First-principles data

Task: estimate the HSE06 ΔSCF on r2SCAN geometries result for an O atom (neighbours Zn at 1.89 Å (which has 4 O), In at 2.18 Å (5 O), In at 2.20 Å (5 O), In at 2.24 Å (6 O); 2.63 Å from the defect) at interstitial H (charge -1; as H on metal; nearest metals In at 1.8 Å, In at 2.3 Å, Ga at 3.2 Å, Zn at 3.5 Å and Ga at 3.5 Å) in low-density a-InGaZnO4 model with ρ = 5.53 g·cm⁻³ (remark: not checked against measurements; a learned potential made the glass; usually not the lowest form at this charge; without the cell's charged background, about 0.2 eV higher per unit of positive charge).
Answer: core-electron binding energy shift ΔCEBE of O 1s from the O mean in the defect-free film -0.77 eV

Task: estimate the HSE06-D3(BJ)//r2SCAN+rVV10 result for the reaction [C4H9O3P]H* + MoOCl4 → [C4H9O3P]MoOCl3* + HCl at a full inhibitor layer of butylphosphonic acid (bound by BuPO3H2 + OH* → PC4H10O3* + H2O; 5.4 per nm²), less one molecule per cell, on a-Al2O3 with a surface OH coverage of 7.2 per nm² (1.11 nm² cell) (remark: not checked against measurements; a chelated product may be lower; one patch of a glass that a learned potential made; the reference layer relaxed to a lower form; the slab has a lower form).
Answer: ΔE, separated reactants → adsorbed products -0.57 eV and reaction energy from the separated reactants to the separated products -0.38 eV

Task: estimate the transition-state theory on r2SCAN+rVV10 result for the reaction O-H* + MoCp2H2 → O-MoH(C5H5)2* + H2 (MoCp2H2 = bis(cyclopentadienyl)dihydridomolybdenum) on a-SiO2 with a surface OH coverage of 4.1 per nm² (1.45 nm² cell, gas at 10 Pa) (remark: this method missed its lab check on sticking probabilities; a higher saddle may lie on the way; one patch of a glass that a learned potential made; the adsorbed and transition states count from slightly different forms of the surface; the reference surface relaxed to a lower form; the slab has a lower form; the surface rearranged as it relaxed).
Answer: Arrhenius activation energy at 250 °C, relative to the adsorbed state 1.39 eV, log10 of the first-order pre-exponential factor for reaction of the adsorbed species in s⁻¹ at 250 °C 13.0 and log10 of the forward rate constant from the adsorbed state (s⁻¹) at 250 °C -0.4

Q: What does rev-vdW-DF2 give for the reaction Al(N(CH3)2)I2* → Al(N(CH3)2)I* + I* on Al/Sc-terminated Al3Sc(111) (remark: this method puts whole depositions too far uphill)?
A: The reaction energy with each species adsorbed separately is -0.12 eV.

Q: What does DFT-HSE06 give for Hf_In with added H near the a-Al2O3/a-In3GaZn2O8 interface (2.4 Å into the amorphous In3GaZn2O8 from interface 1) (remark: one site in one model; not checked against measurements)?
A: The binding energy versus interstitial H 5.3 Å into amorphous In3GaZn2O8, positive if bound, p-type limit with EF at the a-In3GaZn2O8 VBM is -0.55 eV, the Eb(H) referenced to H interstitial 5.3 Å inside a-In3GaZn2O8, bound > 0, EF = midgap of a-In3GaZn2O8 is -0.55 eV and the binding energy (positive if bound) relative to interstitial H 5.3 Å into the amorphous In3GaZn2O8, Fermi level at the CBM of amorphous In3GaZn2O8 is -0.55 eV.

Task: estimate the DFT-r2SCAN result for Re impurity at the Sigma 3 (112) symmetric tilt boundary about [1-10] in bcc Mo (one solute atom per 0.73 nm²) (remark: not checked against measurements).
Answer: surface segregation energy from a substitutional site in bulk Mo, solute at its most stable site on either fracture surface (negative if bound) -0.07 eV

Q: What does r2SCAN + Boltzmann transport with a constant mean free path give for YRh2B2C (space group I4/mmm) (r2SCAN structure) (remark: not checked against measurements)?
A: The transverse orbital magnetoresistance Δρ/ρ at Bλ = 100 T nm (averaged over three axes) is 1.0 %, the transverse orbital magnetoresistance Δρ/ρ at Bλ = 1000 T nm (averaged over three axes) is 24 %, the orbital magnetoresistance with field parallel to current (average of three axes, B times mean free path = 100 T nm) is 0.36 % and the orbital magnetoresistance with field parallel to current (average of three axes, B times mean free path = 1000 T nm) is 9.0 %.

Task: estimate the HSE06 on r2SCAN geometries result for vacancy-mediated migration of Co in tungsten carbide (space group P-6m2) (on W's site, paired with a vacancy of W) (remark: a hybrid on so coarse a k-mesh is unreliable in a metal).
Answer: magnetic moment of Co at the transition state 1.83 Bohr magnetons

Q: What does ωB97M-V//ωB97X-D3(BJ) give for the gas-phase ion-pair dissociation e⁻ + CH2ClBr → CH2Cl⁺ + Br⁻ + e⁻ (remark: not checked against measurements)?
A: The thermochemical threshold Eth(0 K) is 8.09 eV.

Q: What does harmonic transition-state theory on r2SCAN+rVV10//rev-vdW-DF2 give for ring cleavage of surface-bound cyclo[C(C)CCHC(CC)CHCH] to give the open-chain species CCHC(CC)CHCHCC* on Ru(0001) (remark: the same calculation in rev-vdW-DF2 missed its lab check on barriers)?
A: The log10 of the forward rate constant in s⁻¹ at 200 °C is 1.6, the log10 of the forward rate constant in s⁻¹ at 300 °C is 3.7, the log10 of the forward rate constant in s⁻¹ at 400 °C is 5.2 and the log10(k_−1/s⁻¹), reverse step, T = 300 °C is 1.8.

Task: estimate the DFT-r2SCAN result for an In atom (neighbours O at 2.08, 2.09, 2.14, 2.17, 2.21 and 2.34 Å; nearest metal Ga at 2.85 Å; 5.03 Å from the defect) at an O vacancy (charge +1; the missing O was bonded to 1 In and 3 Ga; nearest metals Ga at 1.8 Å, Ga at 1.8 Å, Ga at 2.3 Å, In at 2.8 Å and Ga at 3.1 Å) in amorphous In-Ga mixed oxide with a molar In-to-Ga ratio of 1:2 (remark: a learned potential made the glass; this form is never the stable one in HSE06).
Answer: spin-up minus spin-down s-electron count in the atomic PAW sphere 0.004 electrons, p component of the local spin magnetization in the PAW sphere 0.001 electrons and d-orbital spin population in the atom's PAW sphere 0.001 electrons

Task: estimate the rev-vdW-DF2 result for the band of the rock of CH3 bonded to N (mixed with the rock of CH3 bonded to C; the higher in wavenumber of 2 such; one mode per cell) at the reacting site after the step Si-H* + Hf(NEtMe)4 → Si-NEtMe* + HfH(NEtMe)3 on H-passivated Si(100)-2×1 surface made up of H–Si–Si–H dimers (1.2 nm² cell) (remark: not checked against measurements; the product may have lower forms).
Answer: IIR per cell (E ⊥ surface) 2.9 km/mol